Computed values

AlN (aluminum nitride), osmium atom occupying an aluminum lattice site, charge 0, spin 1/2, about Cs symmetry | DD-PBE0 on HSE06 geometries | spin population summed over all Al atoms 0.09 electrons | spin population summed over all N atoms 0.26 electrons | spin population summed over all Os atoms 0.65 electrons
θ-aluminum oxide, pair made of hydrogen in an interstitial position and a magnesium atom occupying an aluminum lattice site, charge -1, spin 1/2, on the Al site with 6 O at a mean 1.93 Å, about C1 symmetry | r²SCAN on HSE06 geometries (remark: this charge is never the stable one) | spin population summed over all Al atoms 0.09 electrons | spin population summed over all H atoms 0.50 electrons | spin population summed over all Mg atoms 0.00 electrons | spin population summed over all O atoms 0.41 electrons
β-silicon nitride, pair made of a hafnium atom occupying a silicon lattice site and an aluminum atom occupying a silicon lattice site, charge 0, spin 1/2, about Cs symmetry | r²SCAN on HSE06 geometries | spin population summed over all Al atoms 0.00 electrons | spin population summed over all Hf atoms -0.01 electrons | spin population summed over all N atoms 1.01 electrons | spin population summed over all Si atoms 0.00 electrons
HfZrO4 in Pc, Al on Hf's site next to Y on Zr's site, polar orthorhombic phase, Hf and Zr in alternate (001) planes, charge -1, spin 1/2, about C1 symmetry | DD-PBE0 on HSE06 geometries (remark: this charge is never the stable one) | spin population summed over all Al atoms -0.01 electrons | spin population summed over all Hf atoms -0.01 electrons | spin population summed over all O atoms 1.03 electrons | spin population summed over all Y atoms 0.00 electrons | spin population summed over all Zr atoms -0.01 electrons